intermetallic HfZrNb₂W₂ in Pmma, orthorhombic, in the HfZrV₂W₂ lattice; LDA; calculated E_gap 0.00 eV
AlGaIn₂P₂As₂ in P1, triclinic; LDA; calculated E_gap 0.37 eV
Nb₄C₃N in Pm3̄m, cubic; RPBE; calculated E_gap 0.00 eV
SiGeC₂ in P6̄m2, hexagonal; rev-vdW-DF2; calculated E_gap 1.43 eV